We ran rev-vdW-DF2//r2SCAN+rVV10 on SiMe2Cl2 adsorbed on bare monoclinic HfO2(-111) (coverage 0.76 per nm², intact) (remark: not checked against measurements; at best metastable, as a reacted form is lower in r2SCAN+rVV10) and found that its E$_{ad}$ (negative values indicate attraction to the surface) is -0.68 eV.
We ran r2SCAN+rVV10//rev-vdW-DF2 on CH$_{3}$CCC(CH$_{3}$)O on Al/Rh-terminated RhAl(110) with 5.9 preadsorbed O atoms/nm² (simulation cell of 1.01 nm² in the surface plane) (remark: the same calculation in rev-vdW-DF2 missed its lab check on clean surfaces; the surface itself rearranges) and found that its adsorption energy, with more negative values meaning stronger binding is -3.50 eV and its change in adsorption energy relative to the clean surface (positive = weaker binding) is -0.46 eV.
We ran rev-vdW-DF2//r2SCAN+rVV10 on hexafluorobutadiene adsorbed on 4H-SiC(0001), with one H on each top Si atom (molecularly adsorbed at 1.02 per nm²) (remark: not checked against measurements) and found that its E$_{ad}$ (negative values indicate attraction to the surface) is -0.27 eV.
When N2 adsorbed on Ir(111) precovered with 1.9 hfac per nm² (1.61 nm² cell, hfac: hexafluoroacetylacetonate) is calculated with RPBE//rev-vdW-DF2 (remark: the same calculation in rev-vdW-DF2 missed its lab check on clean surfaces), the adsorption energy, with more negative values meaning stronger binding is 0.20 eV.
We ran RPBE-D3//r2SCAN+rVV10 on EtSH adsorbed on GaN(10-10), with one OH on each top Ga and one H on each top N (molecularly adsorbed at 1.01 per nm²) (remark: not checked against measurements) and found that its E$_{ad}$ (negative values indicate attraction to the surface) is -0.47 eV.
We ran rev-vdW-DF2 on Ru(acac)3 adsorbed on Ru(0001) precovered with 5.0 CH3 per nm² (1.59 nm² cell, acac: acetylacetonate) (remark: this method missed its lab check on clean surfaces) and found that its adsorption energy, with more negative values meaning stronger binding is -1.15 eV and its change in adsorption energy relative to the clean surface (positive = weaker binding) is 2.00 eV.
We ran optB88-vdW//rev-vdW-DF2 on HCl on Mo$_{3}$Si(110) with Si termination and an N precoverage of 11.8 per nm² (simulation cell of 1.35 nm² in the surface plane) (remark: the same calculation in rev-vdW-DF2 missed its lab check on clean surfaces; the surface itself rearranges; the layer rearranges into a lower form than its reference; an adsorbed state may be short-lived; may include a further rebuilding of the surface) and found that its adsorption energy, with more negative values meaning stronger binding is -0.27 eV and its change in adsorption energy relative to the clean surface (positive = weaker binding) is 0.03 eV.
When SiF3I adsorbed on Si-terminated ZrSi2(021) (axes c < a < b) is calculated with r2SCAN+rVV10//rev-vdW-DF2 (remark: the same calculation in rev-vdW-DF2 missed its lab check), the adsorption energy, with more negative values meaning stronger binding is -0.38 eV and the ΔE$_{f}$ [HF(g)/SiH$_{4}$(g)/HI(g)/H$_{2}$(g) reference] is -5.11 eV.
We ran r2SCAN+rVV10//rev-vdW-DF2 on HCHO adsorbed on the Mo(110) surface precovered with 8.9 × 10^14 Cl atoms/cm² (simulation cell of 1.12 nm² in the surface plane) (remark: the same calculation in rev-vdW-DF2 missed its lab check on clean surfaces; the layer rearranges into a higher form than its reference, and a lower one may exist) and found that its adsorption energy, with more negative values meaning stronger binding is -0.96 eV and its change in adsorption energy relative to the clean surface (positive = weaker binding) is 1.72 eV.
When Al(N(CH$_{3}$)$_{2}$)2(acac)* on Al–Ru-terminated RuAl(110) (acac: acetylacetonate) is calculated with optB88-vdW//rev-vdW-DF2 (remark: the same calculation in rev-vdW-DF2 missed its lab check), the adsorption energy, with more negative values meaning stronger binding is -2.88 eV and the E$_{f}$ [Al(s)/CH$_{4}$(g)/H$_{2}$O(g)/NH$_{3}$(g)/H$_{2}$(g) references] is 3.45 eV.
We ran r2SCAN+rVV10 on EtSH adsorbed on hydroxylated monoclinic ZrO2(-111), with 2.3 terminal OH, 2.3 bridging OH and 2.3 H2O per nm² (molecularly adsorbed at 0.75 per nm²) (remark: not checked against measurements) and found that its E$_{ad}$ (negative values indicate attraction to the surface) is -0.97 eV.
When RuO4 adsorbed on fluorinated rutile TiO2(110), with 5.2 terminal F and 5.2 bridging F per nm² (coverage 0.87 per nm², intact) is calculated with HSE06-D3//r2SCAN+rVV10 (remark: not checked against measurements; depends on the slab's thickness; the surface is metastable, as it has a lower form), the E$_{ad}$ (negative values indicate attraction to the surface) is -0.45 eV.
When Ni(iPr-dad)2 adsorbed on Al/Ni-terminated NiAl(110) precovered with 1.8 CH3CH(CH2)CH3 per nm² (1.64 nm² cell, iPr-dad: 1,4-diisopropyl-1,4-diazabutadiene) is calculated with optB88-vdW//rev-vdW-DF2 (remark: the same calculation in rev-vdW-DF2 missed its lab check on clean surfaces), the adsorption energy, with more negative values meaning stronger binding is -1.59 eV and the change in adsorption energy relative to the clean surface (positive = weaker binding) is -0.20 eV.
We ran r2SCAN+rVV10 on CO$_{2}$ adsorbed on F-terminated Si(100)-(2×1) with one F per dimer atom (molecularly adsorbed at 0.85 per nm²) (remark: not checked against measurements; at best metastable, as a reacted form is lower in r2SCAN+rVV10) and found that its E$_{ad}$ (negative values indicate attraction to the surface) is -0.39 eV.
We ran optB88-vdW//rev-vdW-DF2 on CH$_{3}$OH(ads) on Rh(111) precovered with cyclopentadienyl (Cp) groups at 1.9 per nm² (simulation cell of 1.57 nm² in the surface plane) (remark: the same calculation in rev-vdW-DF2 missed its lab check on clean surfaces) and found that its adsorption energy, with more negative values meaning stronger binding is -0.62 eV.
We ran r2SCAN+rVV10//rev-vdW-DF2 on TaI$_{5}$(ads) on Al$_{3}$Ta(110) (Al-term., 5.0 C$_{2}$H$_{5}$/nm² preadsorbed) (simulation cell of 1.4 nm² in the surface plane) (remark: the same calculation in rev-vdW-DF2 missed its lab check on clean surfaces) and found that its adsorption energy, with more negative values meaning stronger binding is -0.72 eV.
When CH$_{3}$ adsorbed on the Br-precovered (6.4 nm⁻²), Si-terminated (112) surface of tetragonal WSi$_{2}$ (simulation cell of 1.24 nm² in the surface plane) is calculated with r2SCAN+rVV10//rev-vdW-DF2 (remark: the same calculation in rev-vdW-DF2 missed its lab check on clean surfaces; the surface itself rearranges; the layer rearranges into a higher form than its reference, and a lower one may exist; the layer has a lower arrangement that the search missed), the adsorption energy, with more negative values meaning stronger binding is -1.97 eV and the change in adsorption energy relative to the clean surface (positive = weaker binding) is 0.90 eV.
When AlCl adspecies on the Al termination of Ni$_{2}$Al$_{3}$(10$\bar{1}$1) is calculated with RPBE//rev-vdW-DF2 (remark: the same calculation in rev-vdW-DF2 missed its lab check), the adsorption energy, with more negative values meaning stronger binding is -2.11 eV and the reaction energy of formation from solid aluminum, gaseous HCl and gaseous H$_{2}$ is -1.77 eV.
We ran optB88-vdW//rev-vdW-DF2 on NH$_{3}$/D0_23-ZrAl$_{3}$(110) (Al-terminated) (remark: the same calculation in rev-vdW-DF2 missed its lab check) and found that its adsorption energy, with more negative values meaning stronger binding is -0.92 eV.
We ran RPBE//rev-vdW-DF2 on Al(CH$_{3}$)$_{3}$ on Al/Ir-terminated IrAl(110) with 7.8 preadsorbed Cl atoms/nm² (simulation cell of 1.02 nm² in the surface plane) (remark: the same calculation in rev-vdW-DF2 missed its lab check on clean surfaces; the layer rearranges into a higher form than its reference, and a lower one may exist; it may split as it lands) and found that its adsorption energy, with more negative values meaning stronger binding is 0.37 eV.
We ran RPBE//rev-vdW-DF2 on HF* on F-precovered Al-terminated γ-TiAl(110) (21.2 F per nm²) (simulation cell of 1.37 nm² in the surface plane) (remark: the same calculation in rev-vdW-DF2 missed its lab check on clean surfaces; the surface itself rearranges; an adsorbed state may be short-lived; the layer has a lower arrangement that the search missed; may include a further rebuilding of the surface; the layer is metastable) and found that its adsorption energy, with more negative values meaning stronger binding is -0.20 eV.
We ran rev-vdW-DF2//r2SCAN+rVV10 on SiH2(NEt2)2 adsorbed on Si0.5Ge0.5(100), with OH on each dimer's Si and H on its Ge, on alternate sides of the row (molecularly adsorbed at 0.41 per nm²) (remark: not checked against measurements; one random arrangement of the alloy) and found that its E$_{ad}$ (negative values indicate attraction to the surface) is -0.79 eV.
When Co(CO)3(NO) adsorbed on Co/Si-terminated CoSi(100) precovered with 4.3 I per nm² (1.17 nm² cell) is calculated with r2SCAN+rVV10//rev-vdW-DF2 (remark: the same calculation in rev-vdW-DF2 missed its lab check on clean surfaces; the surface itself rearranges; an adsorbed state may be short-lived; the slab's lower magnetic state isn't used), the adsorption energy, with more negative values meaning stronger binding is -2.29 eV.
We ran RPBE//rev-vdW-DF2 on SiCl4 adsorbed on Si-terminated NbSi2(10-12) precovered with 3.9 CH3O per nm² (1.53 nm² cell) (remark: the same calculation in rev-vdW-DF2 missed its lab check on clean surfaces) and found that its adsorption energy, with more negative values meaning stronger binding is 0.24 eV and its change in adsorption energy relative to the clean surface (positive = weaker binding) is 0.02 eV.
When N adatom on clean Cu(110) (coverage of 0.93 × 10¹⁴ cm⁻²) is calculated with vdW-DF2 (remark: the same calculation in r2SCAN+rVV10 missed its lab check), the E$_{ad}$ (negative values indicate attraction to the surface) is -3.59 eV and the binding energy relative to ½ N$_{2}$ (negative = more stable than ½ N$_{2}$) is 1.52 eV.
We ran optB88-vdW//rev-vdW-DF2 on TaF$_{5}$ on TaSi$_{2}$(10$\bar{1}$2) with Si termination and an Ta precoverage of 17.7 per nm² (simulation cell of 1.53 nm² in the surface plane) (remark: the same calculation in rev-vdW-DF2 missed its lab check on clean surfaces; an adsorbed state may be short-lived; the layer has a lower arrangement that the search missed) and found that its adsorption energy, with more negative values meaning stronger binding is -4.83 eV and its change in adsorption energy relative to the clean surface (positive = weaker binding) is -3.98 eV.
We ran ωB97M-V//r2SCAN+rVV10 on AsH$_{3}$ on a hydroxylated hexagonal La$_{2}$O$_{3}$(0001) slab with 10.0 surface OH per nm² (molecularly adsorbed at 0.83 per nm²) (remark: not checked against measurements; one of several forms of this termination; the surface is metastable, as it has a lower form; a bond of the surface opens) and found that its E$_{ad}$ (negative values indicate attraction to the surface) is -0.38 eV.
We ran RPBE//rev-vdW-DF2 on C$_{2}$H$_{2}$(ads) on CoSi$_{2}$(110) with Co/Si termination (remark: the same calculation in rev-vdW-DF2 missed its lab check) and found that its adsorption energy, with more negative values meaning stronger binding is -2.01 eV and its formation energy (reference species: CH$_{4}$(g), H$_{2}$(g)) is 2.53 eV.
We ran ωB97M-V//r2SCAN+rVV10 on SiH2(NHtBu)2 adsorbed on bare Cu2O(111) (molecularly adsorbed at 0.81 per nm²) (remark: not checked against measurements; at best metastable, as a reacted form is lower in r2SCAN+rVV10) and found that its E$_{ad}$ (negative values indicate attraction to the surface) is -2.15 eV.
We ran rev-vdW-DF2//r2SCAN+rVV10 on SiMe4 adsorbed on fluorinated bixbyite Y2O3(111), with 3.1 bridging F per nm² (molecularly adsorbed at 0.52 per nm²) (remark: not checked against measurements) and found that its E$_{ad}$ (negative values indicate attraction to the surface) is -0.57 eV.
When aniline adsorbed on TiN(111), with a full layer of F in the places of the next N (molecularly adsorbed at 1.08 per nm²) is calculated with r2SCAN+rVV10 (remark: not checked against measurements; an idealized termination), the E$_{ad}$ (negative values indicate attraction to the surface) is -0.58 eV.
We ran RPBE//rev-vdW-DF2 on Ti(C$_{6}$H$_{6}$)$_{2}$(ads) on Ti$_{5}$Si$_{3}$(0001) with Si/Ti termination (remark: the same calculation in rev-vdW-DF2 missed its lab check) and found that its adsorption energy, with more negative values meaning stronger binding is -0.50 eV and its reaction energy of formation from solid titanium, gaseous CH$_{4}$ and gaseous H$_{2}$ is 13.94 eV.